Simulation summary

- (111) crystal plane of beta-phase PbF2, as a surface, reaction Pb* + 2 F* + 2 Si(CH3)3(OCH3)(g) → Pb vacancy + Pb(OCH3)2(g) + 2 SiF(CH3)3(g) at a top Pb atom (originally bonded to 7 F), in-plane supercell area: 1.35 nm2: ωB97M-V//r2SCAN+rVV10 (remark: r2SCAN+rVV10 missed its lab check on which materials etch; may include a rearrangement of the surface; the vacancy's form may be peculiar to r2SCAN+rVV10) energy of the overall reaction per atom removed 2.90 eV
- surface-hydroxylated m-HfO2(-111) (2.3 OH_t and 2.3 OH_br per nm²), O atom (in C2CoNO3; bonded to C; one of 2 alike) of the adsorbed product of the step Co(CO)3(NO) → Co(CO)2(NO)* + CO, adsorption density 0.76 nm⁻²: HSE06 ΔSCF on r2SCAN+rVV10 geometries (remark: not checked against measurements; the product may have lower forms; less sure, as electrons probably drifted into a level that the hole pulls down) O 1s XPS chemical shift referenced to the O atom bonded to C in the free Co(CO)3(NO) molecule -1.73 eV
- ZrSiO4 (zirconium(IV) silicate) (I4_1/amd), W dopant on a Si site (WSi): hybrid DFT (HSE06) nearest-neighbor W-O distance (charge state +2) 1.74 Å, Δr(W) from the lattice site, q = +2 0.00 Å, nearest-neighbor W-O distance (charge state +1) 1.80 Å, Δr(W) from the lattice site, q = +1 0.00 Å, nearest-neighbor W-O distance (charge state 0) 1.84 Å, Δr(W) from the lattice site, q = 0 0.04 Å
- 3C-carborundum, Mg dopant on a Si site (MgSi), 3C polytype, charge +1, spin 3/2, about Td symmetry, nucleus: Si with 4 C at 1.88 to 1.89 Å, 3.42 Å from the atom with the most spin, mean of 12 alike: hybrid DFT (HSE06) net spin within the atom's Voronoi cell -0.002 electrons, integrated p spin density inside the atomic PAW sphere -0.001 electrons, integrated d spin density inside the atomic PAW sphere 0.001 electrons
- wurtzite gallium mononitride (P6_3mc), Li dopant on a Ga site next to a Sn dopant on a Ga site (LiGa–SnGa), ground-state structure at each charge state q: DFT (r2SCAN) (remark: not checked against measurements) relaxation volume ΔV_rel of the 0 charge state 7.3 Å³, strain derivative of the formation energy in charge state 0 under tensile biaxial strain in the (001) plane -142 meV/%, strain derivative of the defect formation energy for uniaxial stress along [100] (tensile strain positive), charge state 0, minimum over defect orientations -74 meV/%, strain sensitivity of the defect formation energy under [100] uniaxial tensile stress, signed maximum over orientations (q = 0) -28 meV/%
- surface reaction MoCl4_ads → MoCl3_ads + Cl_ads on Mo(321) with 12.6 × 10¹⁴ cm⁻² of preadsorbed NH, periodic surface cell of 1.11 square nanometres: rev-vdW-DF2 (remark: this method missed its lab check on clean surfaces' barriers; any barrier to entering the layer is left out) apparent activation energy relative to the gas-phase reactant -3.76 eV
- amorphous HfO2 film with W(110) top and bottom electrodes and 6.2 × 10¹⁴ cm⁻² of extra oxygen, added N atom (bonded to 3 W at 2.00 to 2.16 Å and 1 Hf at 2.10 Å; 1.3 Å outside the electrode's outer plane) at N on O's site (1.3 Å outside the electrode's outer plane) in a stack: LAK ΔSCF on r2SCAN geometries (remark: atoms' shifts narrowly missed their lab check; one small model of the interface; the stack has a lower, rebuilt form; the oxide's binding energies are probably too high) Fermi-level-referenced N 1s binding energy (calibrated with one measured line) 396.70 eV
- an O vacancy near the interface of Si2N2O on Si(001), 0.3 Å into the amorphous Si2N2O from interface 1, at a site bonded to 2 Si, Fermi level at the VBM of Si, against O2 molecules: hybrid DFT (HSE06) (remark: one site in one model; not converged with the cell's size; not checked against measurements) ΔHf (q = +2) 4.71 eV
- initially bare Cu(100), then modified (added Cl: 7.9 per nm²), recoil ejection of Cl from the surface, kick along the outward normal to the Cl atom, which has 4 Cl-Cu bonds to the surface and is outermost, 1.01 nm² cell at 0 K: r2SCAN molecular dynamics (remark: not checked against measurements) estimated outward translational energy of the desorbed Cl atom after a recoil of 3.582 eV 0.19 eV, estimated outward translational energy of the desorbed Cl atom after a recoil of 4.836 eV 1.45 eV
- Rh(111) (clean surface), C atom (bonded to 3 H and C; one of 2 alike) of intact adsorbed HNEt2, adsorption density 1.01 nm⁻²: r2SCAN ΔSCF on r2SCAN+rVV10 geometries (remark: its lab check passed, but had no case like this) C 1s core-level binding energy relative to EF (calibrated against one experimental peak) 284.68 eV
- P diffusion along the (21-31) twin boundary in hcp Ru: DFT-PBEsol (remark: the same calculation in r2SCAN missed its lab check) substitutional phosphorus energy relative to the most stable phosphorus state there 0.18 eV, substitutional phosphorus–ruthenium vacancy pair energy relative to the most stable phosphorus state there 1.48 eV, excess energy of interstitial or interstitialcy P over the most favorable P state there 0.00 eV
- α-Al2O3 (R-3c), Ga on Al's site next to La on Al's site, charge +1, spin 1/2, about C1 symmetry, nucleus: La with 10 O at 2.14 to 3.04 Å, part of the defect, 4.16 Å from the atom with the most spin: hybrid DFT (HSE06) net spin within the atom's Voronoi cell 0.023 electrons, atomic s spin population ρs (PAW sphere) 0.002 electrons, integrated p spin density inside the atomic PAW sphere 0.016 electrons, integrated d spin density inside the atomic PAW sphere 0.006 electrons, f component of the site's PAW-sphere spin magnetisation 0.002 electrons
- amorphous mixed oxide of indium, gallium and zinc in the atomic proportions 3:1:1, O atom (bonded to 1 In and 3 Zn at 1.93 to 2.15 Å), non-defective cell, melt-quench realization 6: LAK on r2SCAN geometries (remark: such values missed their lab check; a learned potential made the glass) nuclear quadrupole coupling constant C_Q of ¹⁷O -1.47 MHz
- gas-phase dissociative electron attachment e⁻ + LaCl2(OSiMe3) → LaCl2 + OSiMe3⁻: PBE0-D3(BJ)//ωB97X-D3(BJ) (remark: not checked against measurements) thermodynamic energy threshold E_thr at 0 K 2.83 eV
- amorphous In-Ga-Zn oxide (In:Ga:Zn = 1:2:1), O atom (bonded to 1 In and 2 Ga; 3.73 Å from the defect) at an O vacancy (charge +2; the missing O was bonded to 1 In and 2 Ga; nearest metals Ga at 2.1 Å, Ga at 2.3 Å, In at 3.2 Å, In at 3.4 Å and Ga at 3.5 Å): HSE06 on r2SCAN geometries (remark: such values missed their lab check; a learned potential made the glass; the structure isn't a minimum in HSE06; includes a lasting rearrangement of the glass) nuclear quadrupole coupling constant C_Q of ¹⁷O 4.87 MHz
- product complex of the gas-phase protolysis MoHCp(CO)3 + HI → MoHI(CO)3 + CpH, multiplicity = 1: ωB97X-D3(BJ) distance between the Mo and C atoms whose bond is broken in the reaction 2.24 Å, Mo-C MBO (bond broken on reaction) 2.51, distance between the H and I atoms whose bond is broken in the reaction 2.78 Å, H-I MBO (bond broken on reaction) 0.00, separation of the molybdenum and iodine atoms between which the reaction forms a bond 2.82 Å, MBO of the Mo–I bond that forms in the reaction 0.91